Q: What does GGA-PBEsol give for MgGeZn$_2$S$_2$O$_2$ (space group Pmm2)?
A: The volume is 18.3 Å³/atom.